According to optB88-vdW//r2SCAN+rVV10, the reaction Si-H* + HfCp2Cl2 → Si-Hf(C5H5)Cl2* + CpH (HfCp2Cl2 = dichlorobis(cyclopentadienyl)hafnium) on Si(100)-(2×1), with one H on each dimer atom (1.18 nm² cell) (remark: r2SCAN+rVV10 missed its lab check on barriers) has an activation barrier relative to the adsorbed state of 2.09 eV and an ETS − E(separated reactants) of 1.36 eV.

According to rev-vdW-DF2//r2SCAN+rVV10, the etch step (*O)2SiF2 + HF(g) → (*O)SiF3 + *OH (HF breaking the Si-O back bond; once the site has reacted with 1 HF) on OH-covered amorphous SiO2 (4.1 nm⁻²) (four-coordinate silicon site, initial bond distances 1.57 and 1.57 Å to fluorine, 1.61 and 1.61 Å to oxygen, 1.45 nm² cell) (remark: r2SCAN+rVV10 missed its lab check on barriers; one patch of a glass that a learned potential made; one site of one small amorphous model; the surface is metastable, as it has a lower form) has an Ea from the adsorbed state of 1.45 eV, a transition-state energy vs. reactants at infinite separation of 0.76 eV and a reverse barrier of 1.27 eV.

According to rev-vdW-DF2//r2SCAN+rVV10, the reaction O-H* + O-Ti(NMe2)3* → (O)2Ti(NMe2)2* + HNMe2 (later ligand exchange; following O-H* + Ti(NMe2)4 → O-Ti(NMe2)3* + HNMe2; the grafted Ti is bonded to one O of the surface) on hydroxylated anatase TiO2(001), OH_t density = 4.7 nm⁻² (t = terminal) (1.28 nm² surface cell) (remark: r2SCAN+rVV10 missed its lab check on barriers; may be largely strain) has an activation energy from an intermediate of 0.07 eV, a reverse barrier from the adsorbed products of 0.28 eV and an overall reaction barrier, maximum energy rise from any state to a subsequent state, including product desorption of 0.25 eV.

At the ωB97M-V//r2SCAN+rVV10 level, the reaction C2H5* → C2H4 + H* at a full inhibitor layer of iodoethane (bound by EtI → C2H5* + I*; 1.7 per nm²) on amorphous HfO2 with 6.7×10¹⁴ OH/cm² (1.19 nm² supercell) (remark: r2SCAN+rVV10 missed its lab check on layers' densities and losses; one patch of a glass that a learned potential made) shows an energy barrier to reaction of 2.29 eV, an energy of reaction to the adsorbed products of 1.01 eV, a ΔEr (gaseous product desorbed) of 1.51 eV and an energy required to desorb the gaseous product of 0.50 eV.

According to HSE06-D3(BJ)//r2SCAN+rVV10, the etch step *Sr + *OH + HBr(g) → *Sr-Br + H2O(g) (HBr turning OH into H2O, with its Br going to Sr; once the site has reacted with 1 HBr) on bare tetragonal SrTiO3(001), SrO-ended (1.21 nm² cell) (remark: not checked against measurements; a barrierless path may exist; a higher saddle may lie on the way; no saddle was found) has an activation barrier from the start of the path of 1.07 eV.

At the RPBE//r2SCAN+rVV10 level, the reaction BH2* → BH* + H* (decomposition of an adsorbed fragment; the group's H moves to a surface Si atom that is two bonds from its site) at two neighbouring top atoms (Si-BH2 and bare Si) on otherwise hydrogen-covered 4H-SiC(0001) (0.98 nm² surface cell) (remark: r2SCAN+rVV10 missed its lab check on barriers) shows a ΔE‡ of 0.68 eV and a reverse barrier of 0.11 eV.

According to rev-vdW-DF2//r2SCAN+rVV10, the reaction [C2H3O2]* + Hf(NEtMe)4 → NEtMe* + [C2H3O2]Hf(NEtMe)3 (Hf(NEtMe)4 = tetrakis(ethylmethylamido)hafnium) at a full inhibitor layer of acetic acid (bound by AcOH + NH2* → C2H3O2* + NH3; 4.3 per nm²) on amorphous Si3N4 film surface with NH2 and NH site densities of 4.3 and 4.3 nm⁻², respectively (1.16 nm² supercell) (remark: not checked against measurements; crowded by its periodic images; from a constrained structure, not a true saddle; its edge-sharing tetrahedra may be unusually reactive; one patch of a glass that a learned potential made; the slab has a lower form) has an activation barrier relative to the adsorbed state of 2.76 eV.

At the HSE06-D3(BJ)//r2SCAN+rVV10 level, the etch step CH2F2(g) → CH2F (on 1 O) + F (on 2 Zn) (CH2F2 breaking its C-F bond) on bare a-InGaZnO4 (1.16 nm² surface cell) (remark: not checked against measurements; one patch of a glass that a learned potential made) shows an Ea (from the adsorbed state) of 1.63 eV, a relative TS energy (separated reactants = 0) of 0.90 eV and a reverse barrier of 2.56 eV.

According to RPBE//r2SCAN+rVV10, the reaction butanal → C4H8O* (in which its C bonds to the surface's N) on bare TiN(100) (1.16 nm² cell) (remark: r2SCAN+rVV10 missed its lab check on barriers; the path was followed in a higher electronic state) has an activation barrier relative to the adsorbed state of 0.76 eV and an ETS − E(separated reactants) of 0.61 eV.

At the HSE06-D3(BJ)//r2SCAN+rVV10 level, the reaction Ge (adatom) + In (top layer) → Ge (top layer) + In (adatom) (an adatom's exchange into the top layer) on clean InN(10-10) surface (1.61 nm² surface cell) (remark: not checked against measurements) shows a ΔE‡ of 0.78 eV and a reverse barrier of 1.82 eV.

According to ωB97M-V//r2SCAN+rVV10, the reaction O-H* + Si(nPr)(OMe)3 → O-Si(nPr)(OMe)2* + MeOH (Si(nPr)(OMe)3 = trimethoxy(propyl)silane) on hydroxylated (-111) surface of monoclinic ZrO2, with 4.5 bridging OH groups per nm² (1.33 nm² supercell) (remark: r2SCAN+rVV10 missed its lab check on barriers; includes a rearrangement of the surface) has an activation barrier relative to the adsorbed state of 0.56 eV.

At the r2SCAN+rVV10 level, the reaction CH3* + H* → CH4(g) (recombinative desorption) at two top atoms that surface each other across a trough (Ga-CH3 and As-H) on otherwise adsorbate-free GaAs(110) surface (1.35 nm² surface cell) (remark: this method missed its lab check on barriers) shows a ΔE‡ of 1.11 eV and a reverse barrier from the adsorbed products of 1.86 eV.

At the HSE06-D3(BJ)//r2SCAN+rVV10 level, the reaction SiH3CH3(g) → SiH2CH3* + H* (dissociative adsorption; SiH2CH3 goes to the Si atom and H to the Ge atom) at the two atoms of one dimer (bare Si and bare Ge) on clean Si0.5Ge0.5(001)-(2×1) surface of a layer commensurate with the silicon lattice (−2.0% in-plane strain) (2.36 nm² surface cell) (remark: r2SCAN+rVV10 missed its lab check on barriers; one random arrangement of the alloy) shows an Ea from the adsorbed state of 0.59 eV, a saddle-point energy relative to the separated reactants of -0.04 eV, a reverse barrier of 2.00 eV and an energetic span of the reaction path (largest rise from any state to a later one) of 0.59 eV.

According to HSE06-D3(BJ)//r2SCAN+rVV10, the etch step HF(g) → F (on 1 W) + H (on 1 O) (HF splitting its H-F bond, starting over W and O) on WO3(001) (monoclinic phase, bare surface) (1.08 nm² surface cell) (remark: not checked against measurements) has an Ea from the adsorbed state of 0.60 eV, a transition-state energy vs. reactants at infinite separation of 0.06 eV and a reverse barrier of 0.26 eV.

According to RPBE//r2SCAN+rVV10, the reaction CH3* → CH2* + H* (decomposition of an adsorbed fragment; the group's H moves to a surface N atom that is three or more bonds from its site, and its C atom bonds to a surface Ga atom that is two bonds from its site) at two bonded surface atoms (Ga-CH3 and N-H) on otherwise clean GaN(10-10) (1.32 nm² cell) (remark: r2SCAN+rVV10 missed its lab check on barriers) has a ΔE‡ of 2.35 eV and a reverse barrier of 2.17 eV.

At the r2SCAN+rVV10 level, the ligand transfer O* + BF3 → O-BF2* + F*, which hands F to a top Al atom (originally bonded to 3 O) on clean amorphous Al2O3 surface (1.11 nm² surface cell) (remark: not checked against measurements; no saddle was found; one patch of a glass that a learned potential made; the barrier from the intact adsorbed state is unknown) shows an activation barrier from the start of the path of 0.00 eV.

According to r2SCAN+rVV10, the reaction N-H* + Mo(C6H6)2 → N-Mo(C6H6)(C6H6·H)* on AlN(0001) with 75% of the surface Al atoms bearing NH2 and 25% bearing NH3 (1.00 nm² supercell) (remark: this method missed its lab check on barriers; a lower path may exist; the polar slab has an unscreened field) has an activation barrier relative to the adsorbed state of 3.54 eV.

At the r2SCAN+rVV10 level, the reaction H* + H* → H2(g) (recombinative desorption) at the two atoms of one dimer (Ge-H and Ge-H) on otherwise clean Ge(001)-2×1, strained by −3.0% in its plane (2.41 nm² cell) (remark: this method missed its lab check on barriers; a higher saddle may lie on the way; other bonds change too; the surface rearranged as it relaxed) shows a ΔE‡ of 1.97 eV and a reverse barrier from the adsorbed products of 0.84 eV.

At the rev-vdW-DF2//r2SCAN+rVV10 level, the reaction Hf(MeCp)2Me(OMe) → Hf(MeCp)2(OMe)* + Me* (Hf(MeCp)2Me(OMe) = methoxo(methyl)bis(methylcyclopentadienyl)hafnium) on clean Mo(110) (1.12 nm² supercell) (remark: r2SCAN+rVV10 missed its lab check on barriers; crowded by its periodic images; the adsorbed molecule has a nearly broken bond) shows an activation barrier relative to the adsorbed state of 0.98 eV.

According to optB88-vdW//r2SCAN+rVV10, the reaction SiMe2(NMe2)2 → C6H17N2Si* + H* (by C-H scission; SiMe2(NMe2)2 = bis(dimethylamino)dimethylsilane) on clean Ru(0001) (1.01 nm² supercell) (remark: r2SCAN+rVV10 missed its lab check on barriers) has an activation barrier relative to the adsorbed state of 0.39 eV and an ETS − E(separated reactants) of -1.27 eV.

According to r2SCAN+rVV10, the reaction pyridine → C5H4N* + H* (by C-H scission) on model of the native oxide film on cobalt, wurtzite CoO(0001) with bridging OH at a surface density of 5.7 nm⁻² (1.40 nm² supercell) (remark: this method missed its lab check on barriers; a lower path may exist; includes a rearrangement of the surface; other bonds change too) has an activation barrier relative to the adsorbed state of 1.05 eV.

According to r2SCAN+rVV10, the reaction MoO2Cl2 → MoOCl2* + O* (dissociative adsorption) on bare Co(0001) (0.84 nm² cell) (remark: this method missed its lab check on barriers; other bonds change too) has an activation energy from an intermediate of 0.98 eV, a saddle-point energy relative to the separated reactants of -1.96 eV and a reverse reaction barrier measured from an intermediate of 0.37 eV.

According to r2SCAN+rVV10, the reaction O-H* + In(NMe2)3 → O-In(NMe2)2* + HNMe2 (first ligand exchange) on hydroxylated rutile SnO2(110) with 4.7 on-top OH and 4.7 bridging OH per square nanometre (1.29 nm² surface cell) (remark: this method missed its lab check on barriers; no saddle was found; sensitive to the slab's thickness) has an Ea (relative to the path's starting point) of 0.00 eV and an overall reaction barrier, maximum energy rise from any state to a subsequent state, including product desorption of 1.32 eV.